{"compound": "asymmetric 51.7° grain boundary (6 -8 5)/(2 0 -1) (Σ25) in bcc Mo", "method": "RPBE", "remark": "not checked against measurements", "grain boundary energy [J/m^2]": 1.81}
{"compound": "[1-100]-tilt (1 1 -2 11) symmetric grain boundary in hexagonal close-packed ruthenium", "method": "DFT (PBEsol)", "remark": "the same calculation in r2SCAN missed its lab check", "grain boundary energy [J/m^2]": 2.265}
{"compound": "the Σ9 (114)[1-10] symmetric tilt grain boundary in CsCl-type RhAl", "method": "r2SCAN meta-GGA", "remark": "not checked against measurements", "grain boundary energy [J/m^2]": 1.403, "ΔV/A [Å]": 0.42}
{"compound": "Σ33 [1-10](225) symmetrical tilt grain boundary in face-centered cubic iridium", "method": "RPBE", "remark": "the same calculation in r2SCAN missed its lab check", "grain boundary energy [J/m^2]": 1.167}
{"compound": "the asymmetric 33.6° grain boundary (-2 -13 5)/(-3 -3 2) (Σ33) in fcc Al", "method": "DFT (PBEsol)", "remark": "not checked against measurements; sensitive to the k-points", "grain boundary energy [J/m^2]": 0.63}
{"compound": "Σ39 (752)[-111] symmetric tilt grain boundary in CsCl-type IrAl", "method": "DFT (PBEsol)", "remark": "not checked against measurements", "grain boundary energy [J/m^2]": 1.410}
{"compound": "the Σ83 (992)[1-10] symmetric tilt grain boundary in bcc W", "method": "DFT (PBEsol)", "remark": "the same calculation in r2SCAN missed its lab check", "grain boundary energy [J/m^2]": 2.356}
{"compound": "Σ5 (210)[001] symmetric tilt grain boundary in bcc Nb", "method": "RPBE", "remark": "the same calculation in r2SCAN missed its lab check", "grain boundary energy [J/m^2]": 1.160}
{"compound": "the Σ3 (55-1)/(117)[1-10] asymmetric tilt grain boundary in diamond-cubic Si", "method": "r2SCAN meta-GGA", "remark": "not checked against measurements; may depend on the cell's size", "grain boundary energy [J/m^2]": 0.538, "ΔV/A [Å]": 0.07}
{"compound": "Σ43 (335)[1-10] symmetric tilt grain boundary in fluorite CoSi2", "method": "r2SCAN meta-GGA", "remark": "not checked against measurements", "grain boundary energy [J/m^2]": 1.185, "ΔV/A [Å]": 0.10}
{"compound": "Σ21 (4-21)[11-2] symmetric tilt grain boundary in fcc Rh", "method": "r2SCAN meta-GGA", "remark": "this method missed its lab check", "grain boundary energy [J/m^2]": 1.465, "ΔV/A [Å]": 0.31}
{"compound": "asymmetric Σ3 (441)/(225) tilt boundary about [1-10] in rock-salt-structured MgO", "method": "HSE06 hybrid DFT", "remark": "not checked against measurements", "grain boundary energy [J/m^2]": 1.732}
{"compound": "the Σ13 (31-40) twin boundary in WC-type TaN", "method": "RPBE", "remark": "not checked against measurements; a lower structure may exist", "grain boundary energy [J/m^2]": 1.715}
{"compound": "the asymmetric 70.5° tilt grain boundary about [110], (0 0 1)/(-2 2 1) in CsCl-type NiAl", "method": "RPBE", "remark": "not checked against measurements", "grain boundary energy [J/m^2]": 0.53}
{"compound": "(-6 6 5)/(-7 7 1) asymmetric [110] tilt boundary with a misorientation of 24.7° in CsCl-structured RuAl", "method": "r2SCAN meta-GGA", "remark": "not checked against measurements", "grain boundary energy [J/m^2]": 1.69}
{"compound": "the (104)[010] symmetric tilt grain boundary in C11b WSi2", "method": "DFT (PBEsol)", "remark": "not checked against measurements", "grain boundary energy [J/m^2]": 1.838}